| Crystal | Symmetry | System | Method | Remark | Result |
|---|---|---|---|---|---|
| freestanding (-111)-oriented monoclinic HfO2 (P21/c) thin film with a thickness of 2 cation layers | - | 44 Å² surface cell, 4 × (one O swapped for 2 F) on each of the top and bottom faces | HSE06 on r2SCAN+rVV10 geometries | this method missed its lab check; it may have no barrier to the lower form; only metastable; the k-mesh can miss a band edge | ionisation energy from the bulk band edge (mean of both faces) 10.99 eV |
| hexafluorobutadiene adsorbed on bare NiSi(010), in the setting Pnma, whose b is the shortest axis | - | molecular adsorption, coverage 0.89 nm⁻² | r2SCAN+rVV10 | not checked against measurements; the thin slab distorts; the surface is metastable, as it has a lower form; at best metastable, as a reacted form is lower in r2SCAN+rVV10 | E_ads (negative for stable adsorption) -2.75 eV |
| zinc blende aluminum monophosphide | #216 | P-site N | DD-RSH-CAM | - | single stable charge state of the dopant 0.00 e |
| CFO* → CO* + F* on Rh(111) | - | - | optB88-vdW//rev-vdW-DF2 | the same calculation in rev-vdW-DF2 missed its lab check; the saddle is mainly another motion than the bond's breaking | forward activation barrier from the adsorbed reactant 0.23 eV |
| W(110) surface reaction step N(CH3)2(s) + H2O2(s) → HN(CH3)2(s) + OOH(s), with (s) denoting an adsorbed surface species | - | - | harmonic transition-state theory on RPBE//rev-vdW-DF2 | only an estimate, as no saddle converged; a reactant or product has no intact minimum | lg(k_rev/s⁻¹) at 300 °C, site-normalised, unit coverages 2.8 |
| single gas-phase pair of neutral H and Ge atoms | - | most stable electronic state found, E = 0 for the dissociated atoms | scalar-relativistic Hartree-Fock | not checked against measurements | interaction potential at an internuclear distance of 0.05 Å 6268.9 eV; interaction potential at an internuclear distance of 0.07 Å 3936.6 eV; interaction potential at an internuclear distance of 0.1 Å 2314.6 eV; interaction potential at an internuclear distance of 0.125 Å 1621.3 eV; interaction potential at an internuclear distance of 0.15 Å 1187.2 eV; interaction potential at an internuclear distance of 0.2 Å 685.3 eV |
| electron-impact ion-pair formation from gas-phase TiCl(OH) yielding TiCl⁺ and OH⁻ | - | - | ωB97M-V//ωB97X-D3(BJ) | not checked against measurements | thermochemical onset at 0 K 10.44 eV |
| interstitial Li in amorphous AlN | - | EF halfway between the valence and conduction band edges | HSE06 on r2SCAN geometries | not checked against measurements; a learned potential made the glass | most stable charge state 1 e |
| bare β-Si3N4 (0001) surface | - | surface Si atom (bonded to 3 N, and to C of the adsorbate; 0.2 Å below the adsorbate-free surface's top heavy atom) beside intact adsorbed RuCp2, adsorption density 0.67 nm⁻² | r2SCAN+rVV10 | the surface is metastable, as it has a lower form; partly dissociated, with a bond stretched by over 18% | Si-N bond length (min) 1.63 angstrom; max. Si-N bond distance 1.84 angstrom; Si–C bond length to the adsorbate 1.97 angstrom |
| gas-phase reaction Ti(OMe)3(OSiMe3) → Ti(OMe)3 + OSiMe3 | - | - | CCSD(T)//PBE0-D3(BJ) | not checked against measurements | DH_298 (bond dissociation enthalpy) 482.2 kJ/mol |
| gaseous Te(tBu)⁺ | - | triplet, cation of: (tert-butyl)tellurium | r2SCAN-D4//ωB97X-D3(BJ) | the singlet is spin-contaminated, so the true gap is probably about twice this | triplet-to-singlet electronic energy change 0.34 eV |
| gaseous Ni(CO)2(NH3) | - | name: amminedicarbonylnickel | ωB97M-V//ωB97X-D3(BJ) | not checked against measurements; unsure, as CCSD(T) disagrees; the double hybrid and the other functionals disagree | vertical ionisation energy (VIE) 6.94 eV; adiabatic ionization potential 6.33 eV |
| gas-phase reaction CFCOH → CHF + CO | - | - | r2SCAN+rVV10//PBE0-D3(BJ) | not checked against measurements | reaction enthalpy ΔrH at T = 298 K 70.7 kJ/mol |
| CH2CHCHCH2O* + O* → CH2CHCHCHO* + OH* step on the (211) surface of Ir | - | - | r2SCAN+rVV10//rev-vdW-DF2 | not checked against measurements | energy change of the surface reaction, each species adsorbed on its own -0.53 eV |
| rhombohedral lanthanum aluminium oxide | #167 | Al-site C | r²SCAN | - | QTAIM charge of the C atom with the defect in the +1 charge state 2.34 e; QTAIM charge of the C atom with the defect in the 0 charge state 1.65 e; QTAIM charge of the C atom with the defect in the -1 charge state 1.17 e |
| wurtzite AlN alloyed with B and Gd at 12.5% and 12.5% of the cation sites, respectively | - | fully relaxed, single Al36B6Gd6N48 SQS, single domain | r2SCAN+rVV10 | not checked against measurements | piezoelectric coefficient e33 1.56 C/m²; piezoelectric coefficient e31 -0.58 C/m²; piezoelectric coefficient e15 -0.46 C/m²; effective thin-film piezoelectric coefficient e31,f -1.24 C/m² |
| titanium-doped HfO2, monoclinic P21/c polymorph, 6.25% cation-site doping | - | in-plane lattice fixed to the polar phase's (001) plane at 0% biaxial strain, most stable orientation of this phase, one Hf30Ti2O64 special quasirandom structure | r²SCAN | not checked against measurements | average clamped static dielectric constant 19.0; out-of-plane static permittivity at fixed strain, long axis along the film normal and twofold axis in plane 15.8; direction-averaged optical permittivity 4.70; lowest principal clamped static permittivity ε^S 15.2; ε2^S (static, ε1^S ≤ ε2^S ≤ ε3^S, principal values) 20.7; largest principal static dielectric constant at fixed strain 21.1 |
| amorphous InGaZnO4 with an areal OH density of 6.9 groups/nm² | - | reaction O-H* + Si2Cl6 → O-Si(SiCl3)Cl2* + HCl (first ligand exchange; SiCl3 = trichlorosilyl), cell cross-section 1.16 nm² parallel to the surface | HSE06-D3(BJ)//r2SCAN+rVV10 | not checked against measurements; a more strongly bound state lies off this path; one patch of a glass that a learned potential made | ΔE_ads before reaction (negative if bound) -1.48 eV |
| a shorted capacitor of tetragonal (P4mm) PbTiO3 (001) between Pt(001) electrodes | - | 17 cation planes thick, ending in TiO2, fcc Pt strained to fit the film, abrupt single-domain model, with Nb in place of all the outermost cations at its top interface, polarized toward the top interface, planes counted from the interface that the polarization points away from | r2SCAN+rVV10 | not checked against measurements | local density of states at the Fermi energy in cation plane 13 0.00010 per eV per cation; local density of states at the Fermi energy in cation plane 14 0.00024 per eV per cation; local density of states at the Fermi energy in cation plane 15 0.0047 per eV per cation; local density of states at the Fermi energy in cation plane 16 0.0056 per eV per cation; local density of states at the Fermi energy in cation plane 17 0.14 per eV per cation |
| nickel disilicide (NiSi2) | #225 | freestanding [100]-oriented nanowire, 0.43 nm in diameter,, 6-atom Ni2Si4 repeat unit, axial transport at 300 K | r²SCAN | not checked against measurements; partly reconstructed from the ideal cut; gapped, so only thermal carriers conduct and the value is very unsure | G_ball 0.0708 G₀; G_ballistic/A 0.0379 ×10¹⁵ S/m²; ratio of ballistic conductance per cross-sectional area to that of the bulk 0.0725; electrical conductivity normalized to the bulk value for the same constant relaxation time 0.0221 |
| the gas-phase dissociative ionization e⁻ + Mg(CF3)Cl → Mg(CF3) + Cl⁺ + 2 e⁻ | - | - | B2GP-PLYP-D3(BJ)//ωB97X-D3(BJ) | not checked against measurements | thermochemical onset at 0 K 17.55 eV |
| coincidence interface of Si-terminated CoSi2(111) with β-Si3N4(0001) | - | 4:1 supercell match, relative rotation 0°, with the strain (-1.2% and -1.2%) applied to Si3N4 | r²SCAN | this method missed its lab check; an idealized interface | work of adhesion 3.08 J/m^2 |
| [Au(C2H9N2)(OH)]⁺(aq) | - | linear, singlet, ligand bound by 1 amine N, protonated at amine N; ligand, in any protonation state: ethylenediamine | B3LYP-D4/C-PCM with no outer waters | - | N–H bond length for the most positively charged H 1.029 angstrom; zero-point energy 369.8 kJ/mol; coordination number of Au 2 |
| the aqueous equilibrium [Ti(H2O)6]³⁺ + NH3 ⇌ [Ti(NH3)(H2O)5]³⁺ + H2O | - | - | r2SCAN-D4/SMD//B3LYP-D4 with 12 explicit outer waters | the same calculation in ωB97M-V/SMD missed its lab check; the method's mean absolute error on like measurements is 1.9 log units | log10 of the complex formation constant at 25 °C 2.0 |
| gas-phase dissociative electron attachment e⁻ + SiMe3(NHSiMe3) → SiMe3⁻ + NHSiMe3 | - | - | CCSD(T)//ωB97X-D3(BJ) | not checked against measurements | thermochemical onset at 0 K 4.10 eV |
| wurtzite AlN containing 33.3 at.% yttrium relative to total cations | - | zero stress, one Al32Y16N48 special quasirandom structure (SQS) | PBEsol | the same calculation in r2SCAN+rVV10 missed its lab check | εxx^∞ (x ⊥ c) 5.67; optical dielectric constant along the c-axis 5.78 |
| gas-phase dissociative electron attachment e⁻ + ZrCp(NH2)3 → Zr(NH2)3⁻ + Cp | - | - | B2GP-PLYP-D3(BJ)//ωB97X-D3(BJ) | not checked against measurements | thermochemical onset at 0 K 4.08 eV |
| diamond cubic Si | Fd-3m | interstitial Ru | r2SCAN with HSE06 band edges | a lower state may be missing | highest stable defect charge state 1 e |
| elementary step C2H2* → CHC* + H* at the Al/Co-terminated (110) surface of CoAl | - | - | rev-vdW-DF2 | this method missed its lab check | forward activation barrier from the adsorbed reactant 1.17 eV; transition-state level on the energy profile, with the gas-phase reactant as zero -1.89 eV |
| fluorite CoSi2 Σ17 (1 -5 5)/(-7 -1 1) asymmetric 61.9° grain boundary doped with interstitial oxygen | - | site at rank 1 of 77 in descending stability according to a machine-learned interatomic potential, solute atoms per area 0.99 nm⁻² | RPBE | not checked against measurements; may depend on the cell's size | E_seg (vs. most stable site in bulk CoSi2, negative = bound) -1.47 eV |
| vitreous TiO2 | - | reaction Ti-O + H2O → Ti-OH + H-O of one molecule with one Ti-O bond, representative scissile bond of 1.77 Å, attacked Ti center 6-fold coordinated by O, departing O 2-fold by Ti with a bond angle of 155° | PBE0-D3(BJ) on r2SCAN+rVV10 geometries | the same calculation in r2SCAN+rVV10 missed its lab check on reaction energies; a learned potential made the glass; other bonds change too; the search is unsure in glasses with a metal; the attacked bond doesn't fully break | reaction energy relative to the gas-phase molecule and the pristine glass (negative = exothermic) 0.48 eV |
| MoOCl4 on fluorinated α-Al2O3(0001), bridging F density 15.3 × 10¹⁴ cm⁻² | - | molecular adsorption, coverage 0.73 nm⁻² | HSE06-D3//r2SCAN+rVV10 | not checked against measurements | E_ads (negative for stable adsorption) -0.66 eV |